Computed values

OH-terminated amorphous TiO2 (4.1 OH nm⁻²), reaction [C2H3O2]* + Ru(tmm)(CO)3 → [C2H3O2]Ru(tmm)(CO)2* + CO (Ru(tmm)(CO)3 = tricarbonyl(trimethylenemethane)ruthenium) at a full inhibitor layer of acetic acid (bound by AcOH + OH* → C2H3O2* + H2O; 4.1 per nm²), less one molecule per cell,, 1.46 nm² supercell, gas pressure 10 Pa by transition-state theory on rev-vdW-DF2//r²SCAN+rVV10 (remark: not checked against measurements; an unconfirmed saddle; one patch of a glass that a learned potential made; with estimated vibrations) => log k (base 10, k in s⁻¹) for the surface reaction from the adsorbed state at 250 °C -6.4
gas-phase dissociative electron attachment e⁻ + ZnMe(OEt) → ZnMe + OEt⁻ by CCSD(T)//ωB97X-D3(BJ) (remark: not checked against measurements) => thermodynamic energy threshold E_thr at 0 K 2.27 eV
bare Si(100) in the p(2×2) buckled-dimer reconstruction, F atom (in C4F6, which has no bond to the surface; bonded to C; F-C 1.35 Å; one of 4 alike) of reacted octafluorocyclobutane (split into C4F6 (with no bond to the surface) and 2 × F (on Si)), 0.85 nm⁻² coverage by r²SCAN on r²SCAN+rVV10 geometries (remark: other products may be lower) => F Bader charge (ground state) -0.66 e, net Bader charge of the core-ionized fluorine atom, core-hole charge included 0.07 e, increase in the adsorbate's Bader electron population with the core hole (an overestimate of the charge transfer) 0.08, range of initial-state F 1s core-level shifts among like atoms (max − min) 0.41 eV
thermal ALD of TiSi2 on Si-terminated C54-TiSi2(111) from Ti(CH3)Cl3, then SiH3Cl, doses: 10 Pa for 2 s then 100 Pa for 10 s, with 5 s purges by a mean-field microkinetic model on optB88-vdW//rev-vdW-DF2 (worse than guessing on published processes) (remark: this model missed its lab check; the model has no sink for the precursor's carbon, so any that stays limits growth; saturation is unsure, as dense layers rebuild the surface; no growth of TiSi2, with solid SiC favoured; that may be false, as this functional puts deposition too far uphill) => net growth per cycle of silicon at a deposition temperature of 400 °C 0.00 atoms/nm², net growth per cycle of titanium at a deposition temperature of 400 °C 0.00 atoms/nm²
gaseous CH2Br2, name: dibromomethane by binary-encounter-Bethe (BEB) theory on Hartree-Fock orbitals with an ωB97M-V threshold (remark: not checked against measurements) => electron-impact ionisation rate coefficient for Maxwellian electrons at kT = 2 eV 2.9e-16 m³/s, electron-impact ionisation rate coefficient for Maxwellian electrons at kT = 3 eV 2.5e-15 m³/s, electron-impact ionisation rate coefficient for Maxwellian electrons at kT = 5 eV 1.6e-14 m³/s, electron-impact ionisation rate coefficient for Maxwellian electrons at kT = 10 eV 8e-14 m³/s
bare Ru(0001) surface, tricarbonyl(2,3-dimethylbutadiene)ruthenium adsorbed on a full inhibitor layer of (dimethylamino)trimethylsilane (bound by SiMe3(NMe2) → SiC5H14N* + ½ H2; 1.9 per nm²), simulation cell cross-section 1.57 nm² by rev-vdW-DF2//r²SCAN+rVV10 (remark: not checked against measurements; it binds more strongly between the inhibitors) => E_ads of the molecule (negative = bound) -0.45 eV
gaseous GeH3Me, name: methylgermane by ωB97M-V without VV10//ωB97X-D3(BJ) (remark: not checked against measurements) => isotropic static electronic polarizability 7.01 Å3
Cl on the Sc site at the Σ11 (113)[1-10] symmetric tilt grain boundary in L1_2 Al3Sc, one solute per 1.11 nm² of boundary area by GGA-PBEsol (remark: not checked against measurements) => ΔE_seg for the lowest-energy segregation site, bulk Al3Sc substitutional reference (negative = attractive) -1.45 eV
MgO in Fm-3m, recoiling O atom, bonded to 6 Mg, 184-atom cell at 0 K, kicked along [-0.73 -0.14 -1], 37° from pointing at a bonded neighbour, on a line that passes 0.6 Å from the O atom 2.9 Å ahead, one trajectory after a recoil of 27.1 eV by r²SCAN molecular dynamics => kinetic energy of the primary knock-on atom at 28.47 fs 1.83 eV, kinetic energy of the primary knock-on atom at 42.75 fs 1.23 eV, kinetic energy of the primary knock-on atom at 63.63 fs 0.32 eV, kinetic energy of the primary knock-on atom at 93.4 fs 0.97 eV, kinetic energy of the primary knock-on atom at 138.93 fs 0.64 eV
amorphous InGaZnO4, O atom (neighbours Ga at 1.88 Å (which has 5 O), Zn at 2.10 Å (5 O), In at 2.14 Å (5 O), In at 2.35 Å (5 O); 2.62 Å from the defect) at an O vacancy (charge 0; the missing O was bonded to 3 In and 1 Zn; nearest metals Zn at 1.6 Å, In at 2.0 Å, In at 2.3 Å, In at 2.5 Å and Zn at 3.0 Å) by r²SCAN ΔSCF (remark: not checked against measurements; a learned potential made the glass) => ΔBE(O 1s) relative to the O mean in the defect-free film -0.05 eV
C_Te defect in a free-standing 2H-WTe2 monolayer by r²SCAN+rVV10 => thermodynamically stable charge state with the Fermi level at mid-gap 0.00 e
ligand-exchange pathway from Zn(C2H5)2 + Si2H6 to ZnH(C2H5) + CH3CH2SiH2SiH3 in the gas phase by PBE0-D3(BJ)//ωB97X-D3(BJ) (remark: not checked against measurements) => singlet TS enthalpy relative to isolated reactants (T = 298 K) 110.0 kJ/mol
splitting of a free FeOCl molecule into neutral FeCl and O fragments by PBE0-D3(BJ)//ωB97X-D3(BJ) (remark: not checked against measurements; a ground state's spin is unsure) => bond dissociation energy (BDE) at 0 K 4.44 eV
vapor-phase oxidative addition (OA) step RhH(CO)3 + SiH2Cl2 → RhH2(SiHCl2)(CO)3 by ωB97X-D3(BJ) => reaction entropy change ΔS at 298 K and a pressure of 1 bar -175.7 J/(mol K), vibrational zero-point term in ΔrH 6.1 kJ/mol
bixbyite indium sesquioxide, Pt atom occupying an In lattice site (Pt_In), S6 site of the In sublattice, net charge +1, 1x10^20 defects per cm^3, ignoring scattering by free electrons and holes by HSE06 (partly with r²SCAN force constants) + T-matrix and Boltzmann transport (remark: the same calculation in r2SCAN missed its lab check on dopants that give free carriers; the defect's scattering is probably a little low) => κL (300 K, defect IFC perturbation only) 12.2 W/(m·K)
quartz (silicon dioxide) in P3221, #154, Cu interstitial defect (Cu_i), net magnetization 1 μB (q = 0), 0 μB (q = -1), metastable geometry for q = -1 by HISS (remark: one charge is never the lowest (negative U); such values missed their lab check) => relaxation energy in charge state 0, from the equilibrium geometry of charge state -1 1.59 eV, Huang–Rhys factor in charge state 0, starting from the geometry of charge state -1 45, effective harmonic phonon energy of the q = 0 potential energy curve in the 0/-1 configuration coordinate diagram 30 meV, relaxation energy in charge state -1, from the equilibrium geometry of charge state 0 1.70 eV, Huang–Rhys factor in charge state -1, starting from the geometry of charge state 0 43, effective harmonic phonon energy of the q = -1 potential energy curve in the 0/-1 configuration coordinate diagram 34 meV
an O vacancy near the interface of amorphous SiO2 on monolayer MoS2, 2.5 Å into the amorphous SiO2 from interface 1, total charge 0, reaction: Si-Si + H2 → Si-H + H-Si by RPBE (remark: one path at one site in one model; not checked against measurements) => barrier for the forward reaction 2.11 eV, ETS − EFS 3.33 eV, energy of the final state relative to the initial state -1.22 eV
Zr(NMe2)4 adsorbed on bare Ir(111), coverage 0.98 × 10¹⁴ cm⁻², molecular state by r²SCAN+rVV10 => Bader net charge on the adsorbed molecule or its fragments 0.40 e, Δφ upon adsorption -1.74 eV
wurtzite BeO in P63mc, P on O's site by DD-RSH-CAM (remark: an unsure finite-size correction; the host's gap may be too wide; this method missed its lab check) => (5+/3+) defect level above the top of the valence band 3.90 eV, (5+/3+) defect level below the bottom of the conduction band 7.77 eV
MeSH adsorbed on Co(0001), with a full layer of H in fcc hollows, coverage 1.19 × 10¹⁴ cm⁻², molecular state by r²SCAN+rVV10 => nearest nonbonded approach of adsorbate S to surface Co 3.56 Å, largest-magnitude change in C-H bond length on adsorption (signed) 0.003 Å, largest-magnitude change in S-C bond length on adsorption (signed) -0.002 Å, largest-magnitude change in S-H bond length on adsorption (signed) 0.001 Å
breakdown of Mo(C6H6)(CO)3 already adsorbed on molybdenum (110) into Mo(C6H6)(CO)2* and CO* by r²SCAN+rVV10//rev-vdW-DF2 (remark: the same calculation in rev-vdW-DF2 missed its lab check; it probably has a faster way to split) => energy barrier for the surface reaction from the adsorbed initial state 0.48 eV, Ea,app (from the gas-phase reactant) -5.37 eV
gas-phase reaction SbH3 + NH3 → SbH2(NH2) + H2 by transition-state theory on ωB97M-V//PBE0-D3(BJ) (remark: not checked against measurements; the barrier from the reactants' complex may be much higher) => decadic logarithm of the rate per molecule (s⁻¹) at T = 200 °C with 100 Pa of the co-reactant -17.5, decadic logarithm of the rate per molecule (s⁻¹) at T = 300 °C with 100 Pa of the co-reactant -13.8, decadic logarithm of the rate per molecule (s⁻¹) at T = 400 °C with 100 Pa of the co-reactant -11.2
gaseous InF3(thf), name: trifluoro(tetrahydrofuran)indium by binary-encounter-Bethe (BEB) theory on Hartree-Fock orbitals with an ωB97M-V threshold (remark: not checked against measurements) => peak electron-impact TICS 16.2 Å², incident electron energy at maximum ionization cross section 100 eV
gas-phase reaction Si(allyl)Me3 → SiMe3 + allyl by a collision-limit estimate on PBE0-D3(BJ) (remark: not checked against measurements) => log10(k∞,max/s⁻¹) at 200 °C -14.5, log10(k∞,max/s⁻¹) at 300 °C -8.7, log10(k∞,max/s⁻¹) at 400 °C -4.6
tungsten monocarbide in P-6m2, #187, Mg interstitial defect (Mg_i) by RPBE on r²SCAN geometries (remark: not checked against measurements) => dissolution energy of Mg, referenced to bulk Mg 8.91 eV
(11-21) twin boundary of TaN with the WC structure by r²SCAN => shortest N-N contact 2.80 Å, minimum N–Ta separation 2.11 Å, shortest Ta-Ta contact 2.73 Å
fluorinated m-HfO2(-111) (18.3 F/nm²) with adsorbed SF6, coverage 0.76 × 10¹⁴ cm⁻², molecular state by r²SCAN+rVV10 (remark: the surface is metastable, as it has a lower form) => E_def,surf 0.02 eV, adsorbate strain energy (distortion/interaction analysis) 0.01 eV, interaction energy of the deformed adsorbate and surface -0.39 eV, ΔEc,nl on adsorption (nonlocal dispersion term) -0.28 eV
bare W(110) surface, bis(cyclopentadienyl)dimethylhafnium adsorbed on a full inhibitor layer of butylphosphonic acid (bound by BuPO3H2 → PC4H10O3* + ½ H2; 5.4 per nm²), less one molecule per cell,, 1.48 nm² supercell, gas pressure 10 Pa by transition-state theory on r²SCAN+rVV10 (remark: not checked against measurements; its electronic state is in doubt; the reference layer relaxed to a lower form; with estimated vibrations) => log10(θ) at adsorption-desorption equilibrium for the intact molecule, 250 °C, reactions ignored -9.6
Nb3Te (niobium telluride) in Pm-3n, #223, structure optimized with r2SCAN by r²SCAN => G/A (ballistic) across (001) 0.616 ×10¹⁵ S/m², G/A (ballistic) across (110) 0.567 ×10¹⁵ S/m², G/A (ballistic) across (111) 0.568 ×10¹⁵ S/m²
SiBr2_ads → SiBr_ads + Br_ads on silicon-terminated tetragonal WSi2(112) by RPBE//rev-vdW-DF2 (remark: not checked against measurements) => surface reaction energy ΔE, each adsorbate in its own cell -0.44 eV
L12 YIn3, grain-boundary-free, perfectly rough surfaces (p = 0), orientationally averaged by r²SCAN + a Boltzmann size-effect model (remark: not checked against measurements; its bulk resistivity comes from a calculation that missed its lab check) => resistivity of a 5 nm wide square wire at 295 K 35.8 μΩ·cm, resistivity of a 10 nm wide square wire at 295 K 24.4 μΩ·cm, resistivity of a 20 nm wide square wire at 295 K 18.7 μΩ·cm, resistivity of a 50 nm wide square wire at 295 K 15.3 μΩ·cm
gas-phase reaction Hf(OiPr)4 → Hf(OiPr)3 + OiPr by a collision-limit estimate on PBE0-D3(BJ) (remark: not checked against measurements) => log10(k∞,max/s⁻¹) at 200 °C -32.2, log10(k∞,max/s⁻¹) at 300 °C -22.9, log10(k∞,max/s⁻¹) at 400 °C -16.4